With HSE06 hybrid DFT, we obtain for the (11-20) surface of AgInSeTe [R3m] (8.9 Å film) (remark: doubtful: it includes the strain energy of another functional's geometry) a surface energy of 0.07 J/m².

Calculations on the wolframite-type VFeO4 (001) surface (4.8 Å film) with DFT (PBEsol) (remark: not the ground state) yield a net moment of 0.83 μB per atom.

With SevenNet-0 (machine-learned potential), we obtain for RbMgMnCl6 [C2] (remark: doubtful) a shear modulus (Hill average) of 7.25 GPa, a Young's modulus (Hill average) of 19.06 GPa, a Poisson's ratio (Hill average) of 0.314, a longitudinal speed of sound in a polycrystal of 3.342 km/s, a transverse speed of sound in a polycrystal of 1.740 km/s and an elastic Debye temperature of 188.5 K.

Calculations on the Cd2OSe (110) surface [Cmc21, no. 36] (7.2 Å film) with r2SCAN meta-GGA (remark: doubtful: the cells may differ in a second way, such as a distortion that only some of them made, so their differences needn't come from the stated change) yield a theoretical band gap of 1.57 eV.